* In$_2$AgNaSe$_4$ in P2/c: perturbation theory (r2SCAN) electronic permittivity, as AMSET was given it 8.9
* Sn$_4$Au$_3$ in R$\bar{3}$m: r²SCAN root-mean-square Fermi velocity 10.13 10⁵ m/s, plasma frequency along a 6.61 eV, plasma frequency along b 6.61 eV, plasma frequency along c 5.37 eV
* GaSiPN$_4$ in R$\bar{3}$, (11$\bar{2}$0) surface plane: r²SCAN (remark: perhaps lowered by a distortion) surface energy 2.24 J/m²
* orthorhombic zinc monoarsenide, (001) surface plane: r²SCAN surface energy 0.54 J/m²
* SrGeN$_2$ in P2$_1$/c: HSE theoretical band gap 3.94 eV
* Hf5Si3B in P63/mcm, (10-10) surface: GGA-PBEsol work function 4.56 eV
* Sc$_3$Ag$_2$AsTe$_4$ in R$\bar{3}$m: r2SCAN+rVV10 share of the positive part of the expansion at 300 K that modes with a negative Grüneisen parameter cancel, by r2SCAN 0.00 %, adiabatic warming under pressure at 300 K by r2SCAN with dispersion forces 9.5 K/GPa
* ScMgAl2 in P4/mmm, spin-orbit: if heavy: r²SCAN resistivity at 300 K of a square wire 8 nm wide in r2SCAN, with any correction for spin-orbit coupling 24.8 μΩ cm, product of density and phonon-limited resistivity at 300 K 20.7 μΩ cm g/cm³